First-principles data

Formula	Case	Method	Remark	Result
isolated slab with 7 metal-atom layers built from bulk P42/nmc HfO₂ in the (112) orientation	bare slab, Miller indices for a 3.6 × 3.6 × 5.2 Å cell	r2SCAN+rVV10	not checked against measurements; the film left that phase as it relaxed, and what it became depends on the search	average bond length in cation layer 7 from the surface with the higher vacuum level 2.063 Å
Cu2O(100) with 5.6 bridging OH per nm² (a model of copper's native oxide)	reaction RuCpEt(CO)2 → C9H9O2Ru* + H* (by C-H scission; RuCpEt(CO)2 = dicarbonyl(cyclopentadienyl)(ethyl)ruthenium), 1.43 nm² cell	optB88-vdW//r2SCAN+rVV10	not checked against measurements	adsorbed-product state energy with respect to the isolated reactants (with annealing of the surface) -0.68 eV